Calculated properties

| Formula | Space group | System | Method | Remark | Result |
|---|---|---|---|---|---|
| Hf on Si's site near the interface of monoclinic HfO2(001) on amorphous SiO2 | - | at a depth of 1.6 Å in amorphous SiO2 from interface 2, 4-fold coordinated by O | DFT-r2SCAN | one site in one model; one charge is only metastable; includes a wider rearrangement of the stack; not converged with the cell's size; the same calculation in HSE06 missed its lab check | transition level above valence band of monoclinic HfO2 (-1/-2) 4.89 eV |
| first transition state in the aqueous oxidation of the Ge-Ge bond of Ge(OH)2F-GeH3 (a cluster model of germanium) by H2O2 | - | 3 further explicit waters, etchant at 1 mol/L, multistep oxidation; at this point: Ge-O forms and H transfer | ωB97M-V/SMD//B3LYP-D4 | - | Ge-Ge Wiberg bond order (bond to the leaving group) 0.90; intrinsic atomic orbital charge on the central Ge 1.36 e; intrinsic atomic orbital charge on the leaving Ge 0.27 e; Ge-O Wiberg bond order (forming bond) 0.36 |
| initially bare Rh(111), after adsorbing 8.0 Cl per nm² | - | reaction HCl(g) → Cl(surface) + 1/2 H2(g), 0.75 nm² cell | r²SCAN+rVV10 | this method missed its lab check; r2SCAN+rVV10's magnetism here may be an artefact | mean reaction energy (from zero up to this coverage) -1.07 eV |
| ferroelectric orthorhombic HfO2 | - | complex of a strontium atom occupying a hafnium lattice site and a tantalum atom occupying a hafnium lattice site, charge 0, spin 1/2, about C1 symmetry, nucleus: O with 1 O at 2.08 Å and 4 Hf at 2.19 to 2.31 Å, 2.08 Å from the atom with the most spin | PBEsol on HSE06 geometries | this charge is never the stable one; the electron may be partly the host's own | isotropic ¹⁷O hyperfine coupling a -51.6 MHz; axial ¹⁷O hyperfine coupling b (A∥ = a + 2b) -54.1 MHz; quadrupole coupling eQVzz/h of ¹⁷O -4.91 MHz; net spin on the atom (in its Voronoi cell) 0.339 electrons |
| amorphous In-Ga-Zn oxide (In:Ga:Zn = 1:3:2) | - | O atom (bonded to 1 In and 2 Ga at 1.86 to 2.21 Å), defect-free, quenched sample 8 | HSE06 on r²SCAN geometries | such values missed their lab check; a learned potential made the glass | quadrupole coupling C_Q of ¹⁷O 3.98 MHz |
| anatase TiO2 | - | manganese atom occupying a titanium lattice site, charge -1, spin 2, about D2d symmetry, nucleus: Mn with 6 O at 1.90 to 2.02 Å, part of the defect and with the most spin | r²SCAN on HSE06 geometries | not checked against measurements | quadrupole coupling eQVzz/h of ⁵⁵Mn 38.1 MHz |
| amorphous In-Ga-O with In:Ga = 2:1 | - | In atom (bonded to 5 O; 2.50 Å from the defect) at interstitial H (charge -1; as H on metal; nearest metals Ga at 1.5 Å, In at 2.5 Å, Ga at 2.6 Å, Ga at 3.1 Å and In at 3.4 Å) | DFT-r2SCAN | such values missed their lab check, which had only other elements; a learned potential made the glass; usually not the lowest form at this charge; includes a lasting rearrangement of the glass | quadrupole coupling C_Q of ¹¹⁵In 381 MHz; field-gradient asymmetry η 0.37 |
| Ru | #194 | randomly distributed substitutional Sn on Ru sites, 6.2 defects per 100 lattice sites, static lattice, directionally averaged | PBEsol + Kubo-Greenwood | - | residual resistivity 53.5 μΩ cm; residual resistivity per defect concentration 8.6 μΩ cm per % of sites |
| amorphous In-Ga-Zn oxide (In:Ga:Zn = 5:1:6) | - | 13 O atoms (those within 4 Å of the defect) at interstitial H (charge -1; as H on metal; nearest metals Zn at 1.6 Å, Zn at 1.7 Å, In at 3.1 Å, In at 3.4 Å and Zn at 3.4 Å) | DFT-r2SCAN | not checked against measurements; a learned potential made the glass; usually not the lowest form at this charge; includes a lasting rearrangement of the glass; without the cell's charged background, about 0.2 eV higher per unit of positive charge | mean initial-state O 1s binding-energy shift (relative to the same atoms without the defect) -0.02 eV |
| cyclo[CH(O)CHCHCH2CHCH]* + O* → cyclo[CH(O)CHCHCHCHCH]* + OH* on Ir(100) | - | - | r²SCAN+rVV10//rev-vdW-DF2 | the same calculation in rev-vdW-DF2 missed its lab check | activation barrier from the separately adsorbed reactants 1.03 eV |
| Ge-I | - | gallium–vacancy pair, at the measured lattice, charge -2, spin 1/2, about Cs symmetry, nucleus: Ga with 3 Ge at 2.43 Å, part of the defect, 3.73 Å from the atom with the most spin | DFT-HSE06 | probably depends on the cell's size; sensitive to the k-mesh; the isotropic part lacks core polarization | principal ⁶⁹Ga hyperfine value (smallest in size) -9.59 MHz; principal ⁶⁹Ga hyperfine value (middle in size) -14.0 MHz; principal ⁶⁹Ga hyperfine value (largest in size) -18.4 MHz |
| OH⁻/N(CH3)4⁺ etching of the Si-H bond of SiF3-H in water | - | 1 M pre-complexed etchant, +3 explicit H2O, associative route | ωB97M-V/SMD//B3LYP-D4 | this method missed its lab check; in ωB97M-V/SMD it lies below a neighboring minimum, so is no barrier from that side | Gibbs energy of the second transition state relative to the separated reactants (Si-O forms, 25 °C) -51.8 kJ/mol |
| ZrN(100), starting from the clean surface, with 4.8 N per nm² each exchanged for 3 F | - | reaction N(surface) + 3 HF(g) → 3 F(surface) + NH3(g), simulation cell with a 0.84 nm² cross-section parallel to the surface | rev-vdW-DF2//r²SCAN+rVV10 | not checked against measurements; a rebuilt layer, which a real surface needn't reach | mean reaction energy (from zero up to this coverage) -3.76 eV; mean reaction energy (from 2.4 per nm² up to this coverage) -3.48 eV |
| N dangling bond (backed by two Si) near the interface of SiO2 on Si3N4 (model 2) | - | 1.6 Å into the a-Si3N4 from interface 2 | DFT-HSE06 | one site in one model; this method missed its lab check | transition level above valence band of amorphous Si3N4 (0/-1) 1.10 eV |
| the first intermediate in the aqueous cleavage of the Ge-O bond of Ge(OH)-OGeOH (a cluster model of GeO) by H2O2 (keeping its O-O bond) | - | 3 further explicit waters, etchant at 1 mol/L, associative path; at this point: adduct | ωB97M-V/SMD//B3LYP-D4 | - | Ge-O Wiberg bond order (bond to the leaving group) 0.69; intrinsic atomic orbital charge on the central Ge 0.84 e; intrinsic atomic orbital charge on the leaving O -0.89 e |
| aqueous [Sn(C2H3O2)2(H2O)2] | - | distorted seesaw, singlet, ligand bound by 2 carboxyl O; ligand, in any protonation state: acetate | ωB97M-V/SMD//B3LYP-D4 with no outer waters | - | Wiberg bond order from Sn to the ligand's carboxyl O 0.44; lowest Wiberg bond order from Sn to water 0.20; highest Wiberg bond order from Sn to water 0.28 |
| perovskite-type BaTiO3 in which neodymium replaces 1 of the barium atoms and aluminum replaces 1 of the titanium atoms in 8 formula units | - | one SQS realization, zero-stress geometry, s.g. R3m | DFT-PBEsol | not checked against measurements | lowest zone-center optical phonon (40-atom cell, no LO-TO splitting) 63 cm-1; highest zone-center optical phonon (40-atom cell, no LO-TO splitting) 782 cm-1 |
| the gas-phase ligand exchange SiCl2(CH2CH3)2 + Zn(C2H5)2 → SiCl(CH2CH3)3 + Zn(C2H5)Cl | - | - | ωB97X-D3(BJ) | - | activation entropy at 298 K and 1 bar (from separated reactants, singlet path) -197.1 J/(mol K); zero-point contribution to the activation enthalpy (from separated reactants, singlet path) 4.6 kJ/mol |
| the gas-phase dissociation Fe(CO)4(NMe3) → Fe(CO)4 + NMe3 | - | - | PBE0-D3(BJ)//ωB97X-D3(BJ) | not checked against measurements; the double hybrid and the other functionals disagree; a ground state's spin is unsure | bond dissociation energy at 0 K 1.00 eV |
| a-HfO2/a-SiO2 capacitor with TiN(001) top and bottom electrodes and an extra 1.7 O atoms per nm² | - | O atom (bonded to 3 Hf at 1.98 to 2.45 Å; 2.7 Å from the defect's centre; 2.6 Å into the amorphous HfO2 from the electrode's outer plane) at a Ti vacancy (in the electrode's outer plane against the amorphous HfO2) in a stack | DFT-r2SCAN | one small model of the interface; the stack has a lower, rebuilt form | Bader charge of O (ground state) -1.31 e; gain of electrons on the atom with a core hole (in the bands within about 1 eV of the Fermi level) 0.00 |
| Cu | Fm-3m | ordered alloy with Pd on 1 of 16 Cu sites, neutral Cu15Pd cell of symmetry Im-3m, in tension along [110], other stresses relaxed | DFT-PBEsol | - | true tensile stress (at 1% tensile strain) 1.49 GPa; true tensile stress (at 2.5% tensile strain) 3.26 GPa; true tensile stress (at 5% tensile strain) 5.02 GPa; true tensile stress (at 6.2% tensile strain) 5.42 GPa; true tensile stress (at 7.5% tensile strain) 5.57 GPa; true tensile stress (at 8.8% tensile strain) 5.43 GPa |
| Al2SbAs | P-4m2 | O on Sb's site, an ordered alloy, with the pure elements as reservoirs | DFT-HSE06 | not checked against measurements | formation energy with Fermi level in mid gap -2.12 eV; most stable charge with Fermi level in mid gap -1 e; formation energy with Fermi level at valence band top (charge +1) -2.53 eV; formation energy with Fermi level at valence band top (charge -1) -1.45 eV |
| the gas-phase abstraction Si(CH3)3(N(CH3)2) + Cl → Si(CH3)3(N(CH2)(CH3)) + HCl | - | - | CCSD(T)//ωB97X-D3(BJ) | - | reaction enthalpy at 298 K -47.7 kJ/mol |
| pristine molybdenum (110) substrate | - | intact adsorbed CF3, coverage 0.89 × 10¹⁴ cm⁻² | r²SCAN on r²SCAN+rVV10 geometries | - | work function with the adsorbate 4.76 eV |